First-principles data

| Crystal | Space group | Case | Method | Result |
|---|---|---|---|---|
| Hf2TiGeO8 | Pmmm | In substituting for Ti, 1 in 4 | GGA-PBEsol | substitution energy E_sub 6.43 eV |
| zirconium selenide Zr2Se3 | R-3, No. 148 | - | PET-MAD-S 1.6 (machine-learned potential) | formation energy -1.60 eV/atom |
| Pt (10-11) surface | P63/mmc, No. 194 | 8.6 Å thick layer | vdW-DF | electronic DOS in a window of about ±0.4 eV centered on the Fermi energy 1.360 states/eV per atom |
| P2WO8 | P-3m1, No. 164 | two-dimensional crystal, 1 ML | GGA-PBEsol | E_vac − E_VBM 9.66 eV |